Calculated properties

Compound, Symmetry, Method, Formation energy [eV per atom], measured
NiRuY2, P4/mmm, r²SCAN, -0.33, -
AgK2O12Pu3, C2/m, r²SCAN, -2.17, -
LaMnCuP2, I-4m2, r²SCAN, -0.97, -
Nb3PdRh4, Pmma, r²SCAN, -0.45, -
K5Mn2S6, C2/c, r2SCAN+rVV10, -1.16, -
Ag15Al4Sn, P4/mmm, r²SCAN, 0.00, -
Cr2O8PbTl2, R-3m, r²SCAN, -1.65, -
InRu5Zr4, P4/mmm, r²SCAN, -0.63, -
NaCd2OsO6, P21/c, r²SCAN, -1.27, -
Zr4RuRh, P4/mmm, r²SCAN, -0.52, -
C12H12O3S, P-1, r2SCAN+rVV10, -0.25, -
Br2Cl4Cs2W, I4/mmm, r2SCAN+U+rVV10, -1.61, -
Ga2Nb, I41/amd, r²SCAN, -0.34, -
C20H24Cl6Sn2, P-1, r2SCAN+rVV10, -0.24, -
AsCl6KRb, P312, r2SCAN+rVV10, -1.39, -
Li3Ca2YbPb3, P-6m2, r²SCAN, -0.60, -
Sc6Bi2SbSe3, C2/m, r²SCAN, -1.34, -
Ag2AuS4Si, I-42m, r²SCAN, -0.29, -
MoNi12Sn3, P4/mmm, r²SCAN, -0.09, -
CCa2Cl2N2, C2/m, r²SCAN, -1.78, -
Pt2ScZr, Cmcm, r²SCAN, -1.23, -
AgBi2In3, Cmcm, r2SCAN+rVV10, 0.09, -
NaCuPS4, I4/mcm, r²SCAN, -0.59, -
lead(II) orthovanadate, R-3m, r²SCAN, -2.05, "Pb3V2O8 (P21/c): formation enthalpy = -2374 kJ/mol, or -1.893 eV/atom (298 K)"
Ni5Si3U, Pnma, r²SCAN, -0.59, -
AuCu2PtZn4, Pmm2, r²SCAN, -0.28, -
LaLiN3Pa, Cmcm, r²SCAN, -1.54, -
GeSc6Te2, Pnma, r²SCAN, -0.90, -
Y2Ni3ZnGe4, P-4m2, r²SCAN, -0.67, -
ordered Ba0.5Ca0.5Hf0.5Zr0.5O3, F-43m, r²SCAN, -3.52, -
Cd2Na14O9, P-3, r²SCAN, -1.36, -
AsFeO6Ti, P-31c, r2SCAN+U, -2.06, -